Computed values

* Li8TeSe3O16 [P2], neutral Li vacancy (site 3 of 5), 28-atom cell: PBEsol+SOC (remark: doubtful: the cell, or its vacuum, may be too small for this result) largest spin moment on one atom 0.411 μB
* Nb6WPd [I4/mmm], (100)-oriented surface, slab thickness = 11.4 Å: HSE12 calculated band gap 0.00 eV
* Ca2MgIn3Zn8 [P-4m2]: PET-MAD-S 1.6 (machine-learned potential) formation energy -0.17 eV per atom
* La2Pd2Au3 [C2/m], neutral Pd vacancy, 28-atom cell, from the pure elements: r2SCAN+D3(BJ) formation energy 1.16 eV